1. In3Al3P4As2 (P3m1): r2SCANh calculated minimum direct band gap 1.965 eV
2. InPd2SnBi (C2/m): DFT (PBEsol) volume 22.1 A^3/atom
3. Co2Pt5Ir3Si5 (R3m): r2SCAN meta-GGA DOS near E_F (about ±0.4 eV) 0.836 states/eV per atom
4. TiTaMo4 (Cmmm): r2SCAN meta-GGA calculated electronic band gap 0.00 eV
5. ZnHfN2 (P3m1): SCAN+rVV10 calculated electronic band gap 2.63 eV
6. In3Ga2BN6 (P3m1): DFT (PBEsol) volume 12.5 A^3/atom
7. Ga2Al4P3Sb3 (P-4m2), under biaxial strain of -2.4% in the (001) plane: MACE-MPA-0 (machine-learned potential) volume 24.3 A^3/atom
8. InGa6P3As4 (R3m), under biaxial strain of +2% in the (0001) plane: r2SCAN meta-GGA (0001) out-of-plane strain -0.842 %
9. Sn4SO7 (R3): r2SCAN meta-GGA median optical excitation energy 7.048 eV
10. YNi2P2 (P4/nmm): PBEsol+DMFT largest screened d-shell local moment in the paramagnetic phase 0.048 μ_B, largest instantaneous d-shell magnetic moment 0.998 μ_B, quasiparticle mass enhancement 1.174
11. C7H3F2Sb (P21/m): DFT-LDA (remark: doubtful: it includes the strain energy of another functional's geometry) E_f -0.11 eV atom⁻¹
12. Cu3AuSn6 (R-3m), uniaxially strained by -2% along [0001]: vdW-DF2 DOS near E_F (about ±0.2 eV) 0.418 states/eV per atom